According to r2SCAN, Hf2ZrIn3 (Cmmm) has a Zr quadrupolar coupling magnitude of 23.7 MHz and a Zr NQR frequency ν_NQR (highest line) of 7.10 MHz.
At the r2SCAN level, Y4SbPS2 (P2/m) shows an average Y Bader charge of 1.77 e, an average Sb Bader charge of -1.78 e, an average P Bader charge of -2.04 e and an average S Bader charge of -1.63 e.
According to r2SCAN+rVV10, C15H15F3O (P21) has a formation energy of -0.26 eV atom⁻¹.
At the r2SCAN + spin-orbit coupling level, RbLa2CuS4 (Cmcm) shows a spin splitting ΔEVB of 0.00 meV, a spin-splitting parameter α of the valence band of 0.00 eV Å, a conduction-band spin splitting of 0.00 meV and a spin-splitting parameter α of the conduction band of 0.00 eV Å.
According to r2SCAN, monoclinic Na₂MnSe₂S (C2/m) has a Mn 3d electron count per atom (filled states) of 5.3, a normalized first moment of the occupied Mn 3d projected density of states about the VBM of -3.16 eV, a Se 4p electron count per atom (filled states) of 4.8, a normalized first moment of the occupied Se 4p projected density of states about the VBM of -2.18 eV, a S 3p electron count per atom (filled states) of 4.9 and a normalized first moment of the occupied S 3p projected density of states about the VBM of -2.54 eV.
According to r2SCAN, tetragonal CaGa₂Al₂ (P4/nmm) has an average Ca Bader charge of 1.39 e, an average Ga Bader charge of -1.78 e and an average Al Bader charge of 1.09 e.
According to r2SCAN, rhombohedral BaRhInSn (R3m) has a barium 5d density of states at the Fermi energy per eV per barium atom of 0.50, a rhodium 4d density of states at the Fermi energy per eV per rhodium atom of 0.69, an indium 5s density of states at the Fermi energy per eV per indium atom of 0.048, an indium 5p density of states at the Fermi energy per eV per indium atom of 0.51, a tin 5s density of states at the Fermi energy per eV per tin atom of 0.049 and a tin 5p density of states at the Fermi energy per eV per tin atom of 0.48.
According to r2SCAN, tetragonal Ti₂Pd₂Cu₂InGa (P-4m2) has a L* value of 70, an a* value of 5, a color parameter b* of -3 and a CIELAB chroma C* of 6.
At the r2SCAN+rVV10 level, monoclinic K₂CdSb₂ (C2/m) shows a DOS(EF) of 0.054 per eV per atom.
At the r2SCAN+rVV10 level, orthorhombic CsPd₂Bi (Pmmn) shows a shortest Pd–Bi bond length of 2.73 angstrom and a shortest Cs–Pd bond length of 3.50 angstrom.
At the r2SCAN+rVV10 level, monoclinic ScGeTe₃ (P2₁/m) shows a L* value of 72, an a* value of -1, a color parameter b* of -2 and a CIELAB chroma C* of 2.
At the r2SCAN shifted to the HSE06 gap level, Ag5BiSe4 (Immm) shows a theoretical E_onset − Eg of 0.19 eV, a direct-transition absorption onset at α = 10 × 10⁴ cm⁻¹ of 1.62 eV, a direct optical absorption coefficient α at λ = 589 nm of 16 per μm and an ideal solar cell efficiency for a 0.5 μm thick absorber with direct absorption only of 17.2 %.